r2SCAN+rVV10 run on a free-standing (100) film of 6 cation layers cut from antipolar orthorhombic (Pbca) Hf0.5Zr0.5O2, indexed on a 10.0 × 5.2 × 5.1 Å cell, Hf and Zr in alternate planes, with 1 × (3 O replaced by 2 N) on each face per 27 Å² cell (remark: not checked against measurements) finished: average Bader charge on the cations of cation plane 1, counting from the surface of higher vacuum energy = 2.45 e, average Bader charge on the cations of cation plane 2, counting from the surface of higher vacuum energy = 2.57 e, average Bader charge on the cations of cation plane 3, counting from the surface of higher vacuum energy = 2.67 e, average Bader charge on the cations of cation plane 4, counting from the surface of higher vacuum energy = 2.67 e, average Bader charge on the cations of cation plane 5, counting from the surface of higher vacuum energy = 2.58 e, average Bader charge on the cations of cation plane 6, counting from the surface of higher vacuum energy = 2.39 e